When the (121) surface of MnPd4 (I4/m) is calculated with DFT-r2SCAN, the surface energy γ is 1.50 J/m^2.

We ran r²SCAN+rVV10 on the (10-12) surface of CaZn2As2 (P-3m1) and found that its surface energy γ is 0.83 J/m^2.

We ran DFT-r2SCAN on the (121) surface of MnRh4 (I4/m) and found that its surface energy γ is 2.06 J/m^2.

When the (11-20) surface of LaAu2Zn3 (P6/mmm) is calculated with DFT-r2SCAN, the surface energy γ is 1.05 J/m^2.

We ran DFT-r2SCAN on the (211) surface of CsCl-type GdAl and found that its surface energy γ is 1.21 J/m^2.

When the (20-1) surface of double perovskite NaLaMgWO6 (C2/m) is calculated with DFT-r2SCAN, the surface energy γ is 1.09 J/m^2.

When the (131) surface of Nb3SiN (Cmcm) is calculated with DFT-r2SCAN, the surface energy γ is 2.02 J/m^2.

When the (131) surface of Ti6C3O2 (C2/m) is calculated with DFT-r2SCAN, the surface energy γ is 1.79 J/m^2.